Relaxed structures from a DFT study of BH2 adsorbed on Mo(321) precovered with 6.3 Br per nm²

They can include metastable forms and reference structures, such as a clean host or a free molecule. Learned potentials proposed many of the starting structures, and made any amorphous part.

A slab (BBr7H2Mo66), relaxed in rev-vdW-DF2 with the first 30 atoms held:
76
Lattice="9.9571 0 0 -1.9914 11.1768 0 0 0 25" pbc="T T F"
Mo 0 0 6
Mo 7.966 1.863 6
Mo 5.974 3.726 6
Mo 3.983 5.588 6
Mo 1.991 7.451 6
Mo 0 9.314 6
Mo 2.987 0.532 6.841
Mo 0.996 2.395 6.841
Mo 8.961 4.258 6.841
Mo 6.97 6.121 6.841
Mo 4.978 7.983 6.841
Mo 2.987 9.846 6.841
Mo 5.974 1.065 7.683
Mo 3.983 2.927 7.683
Mo 1.991 4.79 7.683
Mo 0 6.653 7.683
Mo 7.966 8.516 7.683
Mo 5.974 10.379 7.683
Mo 8.961 1.597 8.525
Mo 6.97 3.46 8.525
Mo 4.978 5.322 8.525
Mo 2.987 7.185 8.525
Mo 0.996 9.048 8.525
Mo -0.996 10.911 8.525
Mo 3.983 0.266 9.366
Mo 1.991 2.129 9.366
Mo 0 3.992 9.366
Mo 7.966 5.854 9.366
Mo 5.974 7.717 9.366
Mo 3.983 9.58 9.366
Mo 6.977 0.806 10.225
Mo 4.988 2.666 10.203
Mo 3.004 4.528 10.233
Mo 1.02 6.381 10.22
Mo -0.974 8.246 10.218
Mo 6.979 10.118 10.17
Mo 0.034 10.626 11.038
Mo 0.037 1.318 11.066
Mo 7.996 3.182 11.069
Mo 6.015 5.036 11.064
Mo 4.027 6.909 11.072
Mo 2.04 8.775 11.073
Mo 4.992 0.029 11.849
Mo 7.01 7.453 11.848
Mo 2.998 1.843 11.929
Mo 1.014 3.708 11.866
Mo -0.964 5.557 11.929
Mo 5.014 9.307 11.9
Mo 7.972 0.474 12.698
Mo 3.994 4.21 12.722
Mo 0.027 7.911 12.732
Mo 7.956 9.831 12.696
Mo 5.966 2.338 12.791
Mo 2.028 6.048 12.802
Mo 0.982 1.024 13.527
Mo 6.939 4.939 13.473
Mo 5.011 6.624 13.505
Mo 3.059 8.641 13.49
Mo 8.953 2.888 13.567
Mo 1.011 10.394 13.585
Mo 3.986 1.601 14.314
Mo 1.863 3.425 14.317
Mo 0.017 5.23 14.297
Mo 6.043 8.996 14.271
Mo 3.945 10.872 14.338
Mo 7.987 7.306 14.383
H 0.533 8.785 14.471
B -0.804 9.334 14.509
Br 6.878 3.089 15.279
Br 3.057 6.814 15.342
H -1.133 9.006 15.652
Br 0.206 1.889 15.888
Br 1.907 10.859 16.147
Br 3.534 3.288 16.319
Br 5.51 10.297 16.403
Br -0.947 6.123 16.528

A slab (BBr7H2Mo66), relaxed in rev-vdW-DF2 with the first 30 atoms held:
76
Lattice="9.9571 0 0 -1.9914 11.1768 0 0 0 25" pbc="T T F"
Mo 0 0 6
Mo 7.966 1.863 6
Mo 5.974 3.726 6
Mo 3.983 5.588 6
Mo 1.991 7.451 6
Mo 0 9.314 6
Mo 2.987 0.532 6.841
Mo 0.996 2.395 6.841
Mo 8.961 4.258 6.841
Mo 6.97 6.121 6.841
Mo 4.978 7.983 6.841
Mo 2.987 9.846 6.841
Mo 5.974 1.065 7.683
Mo 3.983 2.927 7.683
Mo 1.991 4.79 7.683
Mo 0 6.653 7.683
Mo 7.966 8.516 7.683
Mo 5.974 10.379 7.683
Mo 8.961 1.597 8.525
Mo 6.97 3.46 8.525
Mo 4.978 5.322 8.525
Mo 2.987 7.185 8.525
Mo 0.996 9.048 8.525
Mo -0.996 10.911 8.525
Mo 3.983 0.266 9.366
Mo 1.991 2.129 9.366
Mo 0 3.992 9.366
Mo 7.966 5.854 9.366
Mo 5.974 7.717 9.366
Mo 3.983 9.58 9.366
Mo 6.989 0.807 10.226
Mo 4.996 2.659 10.208
Mo 3.01 4.517 10.216
Mo 1.013 6.386 10.182
Mo -0.986 8.251 10.231
Mo 6.982 10.124 10.21
Mo 4.021 6.91 11.049
Mo 0.019 10.639 11.031
Mo 0.043 1.312 11.083
Mo 8.003 3.193 11.065
Mo 6.031 5.048 11.067
Mo 2.028 8.758 11.056
Mo 2.992 11.164 11.846
Mo 3.004 1.855 11.933
Mo 1.03 3.7 11.89
Mo -0.963 5.585 11.91
Mo 6.98 7.488 11.865
Mo 4.978 9.306 11.912
Mo 7.977 0.484 12.727
Mo 4.021 4.229 12.732
Mo 1.978 6.107 12.706
Mo -0.001 7.961 12.713
Mo 6 2.342 12.792
Mo 7.945 9.809 12.789
Mo 1.019 1.016 13.491
Mo 8.958 2.918 13.523
Mo 7.03 4.963 13.496
Mo 4.953 6.662 13.503
Mo 2.967 8.509 13.521
Mo 0.989 10.395 13.476
Mo 4.035 1.52 14.293
Mo 0.072 5.34 14.274
Mo 3.874 10.867 14.293
Mo 2.074 3.635 14.387
Mo 7.919 7.171 14.4
Mo 5.999 9.073 14.355
B 3.266 5.587 14.559
H 4.242 6.075 15.223
Br 6.89 3.153 15.29
H 2.563 5.116 15.535
Br 0.266 2.049 15.761
Br 1.995 9.495 15.818
Br 5.502 10.854 16.291
Br -0.311 6.607 16.412
Br 3.56 2.606 16.515
Br 6.404 7.596 16.493

A slab (BBr7H2Mo66), relaxed in rev-vdW-DF2 with the first 30 atoms held:
76
Lattice="9.9571 0 0 -1.9914 11.1768 0 0 0 25" pbc="T T F"
Mo 0 0 6
Mo 7.966 1.863 6
Mo 5.974 3.726 6
Mo 3.983 5.588 6
Mo 1.991 7.451 6
Mo 0 9.314 6
Mo 2.987 0.532 6.841
Mo 0.996 2.395 6.841
Mo 8.961 4.258 6.841
Mo 6.97 6.121 6.841
Mo 4.978 7.983 6.841
Mo 2.987 9.846 6.841
Mo 5.974 1.065 7.683
Mo 3.983 2.927 7.683
Mo 1.991 4.79 7.683
Mo 0 6.653 7.683
Mo 7.966 8.516 7.683
Mo 5.974 10.379 7.683
Mo 8.961 1.597 8.525
Mo 6.97 3.46 8.525
Mo 4.978 5.322 8.525
Mo 2.987 7.185 8.525
Mo 0.996 9.048 8.525
Mo -0.996 10.911 8.525
Mo 3.983 0.266 9.366
Mo 1.991 2.129 9.366
Mo 0 3.992 9.366
Mo 7.966 5.854 9.366
Mo 5.974 7.717 9.366
Mo 3.983 9.58 9.366
Mo 6.972 0.808 10.191
Mo 4.99 2.664 10.213
Mo 3.004 4.542 10.223
Mo 1.008 6.401 10.225
Mo -0.978 8.241 10.214
Mo 7.001 10.111 10.194
Mo 0.036 1.321 11.026
Mo 8 3.176 11.075
Mo 6.02 5.038 11.068
Mo 4.018 6.897 11.076
Mo 2.032 8.762 11.087
Mo 0.056 10.634 11.067
Mo 1.01 3.71 11.825
Mo 5.011 0.025 11.89
Mo 3.015 1.877 11.879
Mo -0.971 5.588 11.927
Mo 7.003 7.463 11.904
Mo 5.003 9.294 11.864
Mo 7.97 0.482 12.666
Mo 3.972 4.183 12.741
Mo 7.986 9.793 12.716
Mo 5.962 2.349 12.82
Mo 2.002 6.039 12.794
Mo 0.019 7.934 12.815
Mo 0.948 1.078 13.489
Mo 8.93 2.925 13.514
Mo 6.936 4.921 13.504
Mo 4.994 6.612 13.471
Mo 3.068 8.633 13.504
Mo 0.996 10.478 13.503
Mo 1.948 3.429 14.294
Mo 0.01 5.146 14.278
Mo 6.062 9.203 14.331
Mo 3.986 10.839 14.273
Mo 3.925 1.524 14.413
Mo 7.908 7.174 14.42
B 9.244 0.004 14.54
H 0.255 0.567 15.203
Br 6.937 3.083 15.322
Br 3.081 6.719 15.299
Br 0.191 8.868 15.384
H 6.623 10.648 15.521
Br 2.931 2.918 16.544
Br 5.082 0.225 16.557
Br -0.795 5.791 16.557
Br 6.501 7.993 16.557

A slab (BBr7H2Mo66), relaxed in rev-vdW-DF2 with the first 30 atoms held:
76
Lattice="9.9571 0 0 -1.9914 11.1768 0 0 0 25" pbc="T T F"
Mo 0 0 6
Mo 7.966 1.863 6
Mo 5.974 3.726 6
Mo 3.983 5.588 6
Mo 1.991 7.451 6
Mo 0 9.314 6
Mo 2.987 0.532 6.841
Mo 0.996 2.395 6.841
Mo 8.961 4.258 6.841
Mo 6.97 6.121 6.841
Mo 4.978 7.983 6.841
Mo 2.987 9.846 6.841
Mo 5.974 1.065 7.683
Mo 3.983 2.927 7.683
Mo 1.991 4.79 7.683
Mo 0 6.653 7.683
Mo 7.966 8.516 7.683
Mo 5.974 10.379 7.683
Mo 8.961 1.597 8.525
Mo 6.97 3.46 8.525
Mo 4.978 5.322 8.525
Mo 2.987 7.185 8.525
Mo 0.996 9.048 8.525
Mo -0.996 10.911 8.525
Mo 3.983 0.266 9.366
Mo 1.991 2.129 9.366
Mo 0 3.992 9.366
Mo 7.966 5.854 9.366
Mo 5.974 7.717 9.366
Mo 3.983 9.58 9.366
Mo 6.989 0.807 10.226
Mo 4.996 2.659 10.208
Mo 3.01 4.517 10.216
Mo 1.013 6.386 10.181
Mo -0.986 8.251 10.232
Mo 6.982 10.124 10.21
Mo 4.021 6.91 11.049
Mo 0.019 10.639 11.031
Mo 0.043 1.312 11.083
Mo 8.003 3.193 11.065
Mo 6.031 5.049 11.067
Mo 2.028 8.758 11.056
Mo 2.992 11.164 11.846
Mo 3.004 1.856 11.933
Mo 1.03 3.7 11.891
Mo -0.963 5.585 11.91
Mo 6.981 7.489 11.865
Mo 4.978 9.306 11.912
Mo 7.977 0.484 12.727
Mo 4.021 4.229 12.732
Mo 1.978 6.107 12.705
Mo -0.001 7.961 12.713
Mo 6 2.342 12.791
Mo 7.945 9.81 12.788
Mo 1.019 1.016 13.491
Mo 8.958 2.917 13.523
Mo 7.03 4.963 13.496
Mo 4.951 6.661 13.503
Mo 2.967 8.51 13.52
Mo 0.989 10.395 13.476
Mo 4.035 1.519 14.293
Mo 0.073 5.34 14.274
Mo 3.875 10.867 14.293
Mo 2.073 3.634 14.387
Mo 7.918 7.171 14.4
Mo 5.999 9.073 14.355
B 3.264 5.585 14.558
H 4.238 6.084 15.22
Br 6.889 3.154 15.29
H 2.573 5.108 15.539
Br 0.265 2.049 15.761
Br 1.995 9.496 15.818
Br 5.502 10.854 16.292
Br -0.309 6.609 16.41
Br 3.559 2.602 16.516
Br 6.404 7.596 16.494

A slab (Br7Mo66), relaxed in rev-vdW-DF2 with the first 30 atoms held:
73
Lattice="9.9571 0 0 -1.9914 11.1768 0 0 0 25" pbc="T T F"
Mo 0 0 6
Mo 7.966 1.863 6
Mo 5.974 3.726 6
Mo 3.983 5.588 6
Mo 1.991 7.451 6
Mo 0 9.314 6
Mo 2.987 0.532 6.841
Mo 0.996 2.395 6.841
Mo 8.961 4.258 6.841
Mo 6.97 6.121 6.841
Mo 4.978 7.983 6.841
Mo 2.987 9.846 6.841
Mo 5.974 1.065 7.683
Mo 3.983 2.927 7.683
Mo 1.991 4.79 7.683
Mo 0 6.653 7.683
Mo 7.966 8.516 7.683
Mo 5.974 10.379 7.683
Mo 8.961 1.597 8.525
Mo 6.97 3.46 8.525
Mo 4.978 5.322 8.525
Mo 2.987 7.185 8.525
Mo 0.996 9.048 8.525
Mo -0.996 10.911 8.525
Mo 3.983 0.266 9.366
Mo 1.991 2.129 9.366
Mo 0 3.992 9.366
Mo 7.966 5.854 9.366
Mo 5.974 7.717 9.366
Mo 3.983 9.58 9.366
Mo 6.993 0.807 10.23
Mo 4.997 2.658 10.211
Mo 3.012 4.519 10.229
Mo 1.018 6.389 10.204
Mo -0.979 8.248 10.225
Mo 6.986 10.119 10.209
Mo 4.011 6.909 11.036
Mo 0.021 10.636 11.033
Mo 0.04 1.314 11.078
Mo 8.002 3.193 11.071
Mo 6.02 5.038 11.063
Mo 2.029 8.761 11.061
Mo 6.97 7.466 11.849
Mo 3.013 1.863 11.927
Mo 1.021 3.715 11.858
Mo -0.958 5.574 11.918
Mo 4.988 9.303 11.916
Mo 2.996 11.172 11.857
Mo 7.982 0.488 12.729
Mo 4.008 4.274 12.739
Mo 0.013 7.951 12.716
Mo 5.981 2.342 12.785
Mo 2.016 6.079 12.762
Mo 7.964 9.797 12.778
Mo 1.03 1.021 13.492
Mo 7.013 4.928 13.483
Mo 4.994 6.681 13.498
Mo 2.983 8.514 13.488
Mo 0.991 10.415 13.478
Mo 8.971 2.912 13.559
Mo 4.042 1.555 14.301
Mo 1.933 3.511 14.303
Mo 0.1 5.301 14.291
Mo 7.929 7.173 14.34
Mo 6.011 9.046 14.308
Mo 3.89 10.896 14.302
Br 6.932 3.111 15.292
Br 0.251 1.935 15.816
Br 1.995 9.475 15.795
Br 5.767 7.017 16.07
Br 5.526 10.636 16.335
Br 3.572 3.044 16.356
Br -0.505 6.558 16.429
